First-principles data

crystal & symmetry & system & theory & remark & result \\
\hline
dialuminum trisulfide & R3m, rhombohedral & Hf_Al defect & a hydrogen-like model (on r2SCAN+rVV10's band mass) & a hydrogen-like estimate & Hf donor level below the conduction band minimum (HSE06) 0.08 eV; HSE06-calculated depth ΔE of the deepest defect level from the closer of E_c and E_v 0.08 eV \\
ZnGaAl2SiN5 & P21 & Hf on Al's site & a hydrogen-like model (on r2SCAN's band mass) & a hydrogen-like estimate & Hf donor level below the conduction band minimum (HSE06) 0.05 eV; HSE06-calculated depth ΔE of the deepest defect level from the closer of E_c and E_v 0.05 eV \\
GaP2O2N3 & Pbam & Hf on Ga's site & the study of a defect in HSE06 (with r2SCAN's lattice and size correction) & - & Hf donor level below the conduction band minimum (HSE06) 1.11 eV; HSE06 defect acceptor level above the VBM 3.45 eV; HSE06-calculated depth ΔE of the deepest defect level from the closer of E_c and E_v 1.11 eV \\
SrNdGaO4 & Aem2 & Hf on Ga's site & the study of a defect in HSE06 (with r2SCAN's lattice and size correction) & 4f levels left out & Hf donor level below the conduction band minimum (HSE06) 0.08 eV; HSE06-calculated depth ΔE of the deepest defect level from the closer of E_c and E_v 0.08 eV \\
copper magnesium gallium telluride CuMg2GaTe4 & I-42m, tetragonal & Hf_Ga defect & the study of a defect in HSE06 (with r2SCAN+rVV10's lattice and size correction) & - & Hf donor level below the conduction band minimum (HSE06) 0.30 eV; HSE06-calculated depth ΔE of the deepest defect level from the closer of E_c and E_v 0.30 eV \\